monoclinic HfO2 (P21/c), copper interstitial defect (Cu_i), in the lowest form on its migration path / GGA-PBEsol (remark: not checked against measurements) / lowest principal value of the elastic dipole (positive if it expands the crystal) (charge +1, Fermi level at the valence band top) 3.2 eV / middle principal value of the elastic dipole (positive if it expands the crystal) (charge +1, Fermi level at the valence band top) 6.0 eV / highest principal value of the elastic dipole (positive if it expands the crystal) (charge +1, Fermi level at the valence band top) 12.7 eV
zinc-blende GeSi, germanium–silicon divacancy (VGe–VSi), an ordered alloy, in its lowest form at each charge / HSE (remark: the spin is unsure; not checked against measurements) / lowest principal value of the elastic dipole (positive if it expands the crystal) (charge -1, Fermi level at the valence band top) -38.3 eV / middle principal value of the elastic dipole (positive if it expands the crystal) (charge -1, Fermi level at the valence band top) -11.4 eV / highest principal value of the elastic dipole (positive if it expands the crystal) (charge -1, Fermi level at the valence band top) -5.9 eV
AlN, substitutional chromium on the aluminum site (CrAl), in its lowest form at each charge / r²SCAN (remark: not checked against measurements) / lowest principal value of the elastic dipole (positive if it expands the crystal) (charge -1, Fermi level at the valence band top) -1.0 eV / middle principal value of the elastic dipole (positive if it expands the crystal) (charge -1, Fermi level at the valence band top) 12.3 eV / highest principal value of the elastic dipole (positive if it expands the crystal) (charge -1, Fermi level at the valence band top) 12.3 eV
4H-SiC (P63mc), interstitial Mg, in the lowest form on its migration path / r²SCAN (remark: not checked against measurements) / lowest principal value of the elastic dipole (positive if it expands the crystal) (charge +2, Fermi level at the valence band top) 6.6 eV / middle principal value of the elastic dipole (positive if it expands the crystal) (charge +2, Fermi level at the valence band top) 19.3 eV / highest principal value of the elastic dipole (positive if it expands the crystal) (charge +2, Fermi level at the valence band top) 19.3 eV
theta-Al2O3 (C2/m), F on O's site next to N on O's site, in its lowest form at each charge / HSE (remark: not checked against measurements) / lowest principal value of the elastic dipole (positive if it expands the crystal) (charge -2, Fermi level at the valence band top) 8.4 eV / middle principal value of the elastic dipole (positive if it expands the crystal) (charge -2, Fermi level at the valence band top) 12.8 eV / highest principal value of the elastic dipole (positive if it expands the crystal) (charge -2, Fermi level at the valence band top) 14.8 eV
OZn, interstitial oxygen (O_i), in its lowest form at each charge / HSEsol (remark: not checked against measurements) / lowest principal value of the elastic dipole (positive if it expands the crystal) (charge 0) 9.2 eV / middle principal value of the elastic dipole (positive if it expands the crystal) (charge 0) 9.4 eV / highest principal value of the elastic dipole (positive if it expands the crystal) (charge 0) 12.8 eV
θ-TaN (P-6m2), Ti on Ta's site next to a vacancy of Ta, in the lowest form on its migration path / RPBE (remark: not checked against measurements) / lowest principal value of the elastic dipole (positive if it expands the crystal) -26.6 eV / middle principal value of the elastic dipole (positive if it expands the crystal) -4.0 eV / highest principal value of the elastic dipole (positive if it expands the crystal) -3.4 eV
beta-Si3N4 (P63/m), C on Si's site next to P on Si's site, in its lowest form at each charge / r²SCAN (remark: not checked against measurements) / lowest principal value of the elastic dipole (positive if it expands the crystal) (charge +1, Fermi level at the valence band top) -24.6 eV / middle principal value of the elastic dipole (positive if it expands the crystal) (charge +1, Fermi level at the valence band top) -14.0 eV / highest principal value of the elastic dipole (positive if it expands the crystal) (charge +1, Fermi level at the valence band top) 0.4 eV
Si, complex of a substitutional aluminum atom and a sodium interstitial defect (Al_Si–Na_i), in its lowest form at each charge / HSE / lowest principal value of the elastic dipole (positive if it expands the crystal) (charge 0) 11.1 eV / middle principal value of the elastic dipole (positive if it expands the crystal) (charge 0) 11.1 eV / highest principal value of the elastic dipole (positive if it expands the crystal) (charge 0) 12.3 eV
MgO, complex of substitutional boron on the magnesium site and a vacancy on the oxygen sublattice (BMg–VO), in its lowest form at each charge / HSE (remark: the supercell may bias an open shell's anisotropy; not checked against measurements) / lowest principal value of the elastic dipole (positive if it expands the crystal) (charge +2, Fermi level at the valence band top) 3.0 eV / middle principal value of the elastic dipole (positive if it expands the crystal) (charge +2, Fermi level at the valence band top) 5.1 eV / highest principal value of the elastic dipole (positive if it expands the crystal) (charge +2, Fermi level at the valence band top) 10.4 eV
diamond (C), complex of a substitutional nitrogen atom and interstitial carbon (N_C–C_i), in its lowest form at each charge / HSE / lowest principal value of the elastic dipole (positive if it expands the crystal) (charge +1, Fermi level at the valence band top) 8.3 eV / middle principal value of the elastic dipole (positive if it expands the crystal) (charge +1, Fermi level at the valence band top) 20.5 eV / highest principal value of the elastic dipole (positive if it expands the crystal) (charge +1, Fermi level at the valence band top) 56.0 eV
cubic CaF2, complex of substitutional oxygen on the fluorine site and a hydrogen interstitial defect (O_F–H_i), in its lowest form at each charge / HSE (remark: the pair may not be bound; not checked against measurements) / lowest principal value of the elastic dipole (positive if it expands the crystal) (charge +2, Fermi level at the valence band top) 7.7 eV / middle principal value of the elastic dipole (positive if it expands the crystal) (charge +2, Fermi level at the valence band top) 8.6 eV / highest principal value of the elastic dipole (positive if it expands the crystal) (charge +2, Fermi level at the valence band top) 11.3 eV